First-principles data

formula & system & theory & result \\
\hline
Si(111), with one H on each top Si atom, then modified (H replaced by Br: 2.6 per nm²) & recoil ejection of SiBr from the surface, kick along the outward normal to the group SiBr as a whole, which has 3 Si-Si bonds to the surface and whose Si lies 2.25 Å below the highest atom, 1.15 nm² cell at 0 K, one trajectory after a recoil of 18.73 eV & r²SCAN molecular dynamics & gain in potential energy (at 73.88 fs) 9.01 eV; gain in potential energy (at 86.32 fs) 9.88 eV; gain in potential energy (at 99.38 fs) 10.29 eV \\
fluorinated (-111)-oriented surface of monoclinic-phase HfO$_{2}$ with fluorine at 18.3 atoms per square nanometre & recoil ejection of HfF from the surface, HfF launched outward along the surface normal with 13.84 eV, all its atoms moving at one velocity, 3 Hf-O and 4 Hf-F surface bonds, Hf 1.78 Å below the highest atom, 1.31 nm² cell at 0 K, single run & r²SCAN molecular dynamics & gain in potential energy (at 15.17 fs) 1.19 eV; gain in potential energy (at 31.23 fs) 2.59 eV; gain in potential energy (at 47.73 fs) 4.19 eV; gain in potential energy (at 64.85 fs) 5.98 eV; gain in potential energy (at 85.85 fs) 6.90 eV; gain in potential energy (at 112.85 fs) 8.16 eV \\